First-principles data

crystal & case & theory & remark & log10 of the equilibrium fractional coverage by the intact molecule, ignoring reactions (250 °C) \\
\hline
amorphous SiO₂ surface with an OH density of 4.1 nm⁻² & RuO4 adsorbed on a full inhibitor layer of acetic acid (bound by AcOH + OH* → C2H3O2* + H2O; 3.4 per nm²), less one molecule per cell,, 1.45 nm² cell, gas at 10 Pa & transition-state theory on optB88-vdW//r2SCAN+rVV10 & not checked against measurements; one patch of a glass that a learned potential made; the slab has a lower form; with estimated vibrations & -6.9 \\